Compound	Symmetry	System	Theory	Remark	Result
intermediate of the gas-phase reaction Ru(C2H5)Cp(CO)2 + SiCl(OSiH3)3 → RuCpCl(CO)2 + Si(OSiH3)3(CH2CH3)	-	singlet, whose only reacting bonds are the old Ru-C and the new Si-C; second reactant: a molecular model of a chloride; surface modeled: silica	ωB97M-V//ωB97X-D3(BJ)	not checked against measurements	relative enthalpy at 298 K (vs. separated reactants) 101.8 kJ/mol
monoclinic InGaZnO4	P2/m, #10	oxygen vacancy next to a zinc antisite on the gallium site, ordered cations, at the O site with nearest neighbours 2 Ga + 2 Zn (d_avg = 1.99 Å), spin moment 1 μB in the 0 charge state and 0 μB in the -1 charge state	r²SCAN	one charge is never the lowest (negative U); one charge would lose its carrier to a band; such energies were too low in their lab check	Franck-Condon photoionization energy for electron release from charge -1 0.97 eV; classical (Franck-Condon) emission energy for radiative hole capture at charge -1 0.82 eV